Q: What does DFT-LDA give for BaYAgS$_2$Se (Cmcm) (remark: doubtful: it includes the strain energy of another functional's geometry)?
A: The E$_f$ is -1.68 eV atom⁻¹.

Task: estimate the DFT (PBEsol) result for LaAlGa2 (P-3m1).
Answer: E$_f$ -0.48 eV atom⁻¹

Task: estimate the mBEEF result for TaVGe$_2$Si$_2$ (Amm2).
Answer: E$_f$ -0.20 eV atom⁻¹

Q: What does PBEsol+D3(BJ) give for Mg$_2$CdZn$_2$Se$_5$ (I$\bar{4}$m2) (remark: doubtful: it includes the strain energy of another functional's geometry)?
A: The E$_f$ is -0.78 eV atom⁻¹.

Task: estimate the DFT (r2SCAN) result for BaZnOSe (P3m1).
Answer: E$_f$ -1.95 eV atom⁻¹

Q: What does MACE-MPA-0 (machine-learned potential) give for CsRbTlInO$_4$ (P2/m)?
A: The E$_f$ is -1.33 eV atom⁻¹.

Task: estimate the RPA@r2SCAN result for AlSe (aluminium monoselenide) (R$\bar{3}$m).
Answer: E$_f$ -0.92 eV atom⁻¹

As measured, Zn2SiO4 (willemite, R-3) has a formation enthalpy of -1644 kJ/mol (298 K).
Task: estimate the DFT-LDA result for Zn$_2$SiO$_4$ (zinc orthosilicate) (I$\bar{4}$2m).
Answer: E$_f$ -2.28 eV atom⁻¹